Calculated properties

| formula | space group | case | method | remark | result |
|---|---|---|---|---|---|
| N3Sr2W | P-1 | - | r²SCAN | - | isochoric specific heat at 298 K 0.302 J/(g K) |
| Ca2MnO4 | I4/mmm | - | r2SCAN+U and HSE06 | - | strongest infrared line 634 cm-1; strongest infrared line's intensity 3640 km/mol; total infrared intensity 9663 km/mol; highest polar longitudinal frequency 868 cm-1 |
| BiSbSr2Zn | Cmc21 | - | r2SCAN+rVV10 and r2SCAN | - | mean electronic permittivity 11.78 |
| strontium pyrotantalate | Cmc21 | - | HSE06 | - | electronic permittivity 3.90; refractive index 1.97; birefringence 0.071; reflectance below the gap 0.107; electronic polarisability 18.1 Å³ per formula unit |
| germanium antimonide | C2/m | - | r2SCAN+rVV10 | - | vibrational free energy (50 K) 26 meV/atom; vibrational free energy (100 K) 20 meV/atom; vibrational free energy (200 K) -4 meV/atom; vibrational free energy (298 K) -39 meV/atom; vibrational free energy (600 K) -189 meV/atom; vibrational free energy (1000 K) -449 meV/atom |
| Ag3TaTe4 | P-43m | - | r2SCAN with spin–orbit coupling | - | undoped carriers of each sign (900 K) 6.2e+16 per cm³ |
| Ba3Hf2Se7 | I4/mmm | holes | r2SCAN with spin–orbit coupling | The undoped crystal's own electrons and holes change the coefficient by 10 μV/K or more up to 10¹⁸ per cm³ at 600 K and up to 10¹⁹ at 900 K, and the second set's often at heavier doping and lower temperature too. Those values, of which some even have their sign reversed, hang on the gap, and on giving electrons and holes the same relaxation time. r2SCAN usually makes a gap too narrow. HSE06 gives these bands a gap of 0.94 eV | Seebeck coefficient at 300 K (doping 1e+18 per cm³) 517 μV/K; Seebeck coefficient at 300 K (doping 1e+19 per cm³) 320 μV/K; Seebeck coefficient at 300 K (doping 1e+20 per cm³) 140 μV/K; Seebeck coefficient at 300 K (doping 1e+21 per cm³) 90 μV/K |
| Mo2Ni3O11Te | C2/m | absolute temperature 600 K | r2SCAN+U | - | frequency below which heat is carried (50%) 57 cm-1; frequency below which heat is carried (90%) 133 cm-1 |
| BaBiLaO6Sr | P-1 | electrons | r2SCAN with spin–orbit coupling | - | Seebeck coefficient at 600 K (doping 1e+18 per cm³) -590 μV/K; Seebeck coefficient at 600 K (doping 1e+19 per cm³) -394 μV/K; Seebeck coefficient at 600 K (doping 1e+20 per cm³) -212 μV/K; Seebeck coefficient at 600 K (doping 1e+21 per cm³) -80 μV/K |
| Ni5O8 | R-3m | - | HSE06 | - | electronic permittivity 7.14; refractive index 2.67; birefringence 0.933; reflectance below the gap 0.207; electronic polarisability 21.4 Å³ per formula unit |
| O7S2Zn2 | P-1 | - | r²SCAN | - | rms displacement along one axis at 298 K (Zn) 0.102 Å; rms displacement along one axis at 298 K (S) 0.091 Å; rms displacement along one axis at 298 K (O) 0.115 Å |
| rock-salt tin selenide | Fm-3m | holes | r2SCAN with spin–orbit coupling | The undoped crystal's own electrons and holes change the coefficient by 10 μV/K or more up to 10¹⁸ per cm³ at 300 K, up to 10¹⁹ at 600 K and up to 10²⁰ at 900 K, and the second set's often at heavier doping and lower temperature too. Those values, of which some even have their sign reversed, hang on the gap, and on giving electrons and holes the same relaxation time. r2SCAN usually makes a gap too narrow. HSE06 gives these bands a gap of 0.20 eV | Seebeck coefficient at 600 K (doping 1e+18 per cm³) -23 μV/K; Seebeck coefficient at 600 K (doping 1e+19 per cm³) 69 μV/K; Seebeck coefficient at 600 K (doping 1e+20 per cm³) 169 μV/K; Seebeck coefficient at 600 K (doping 1e+21 per cm³) 77 μV/K |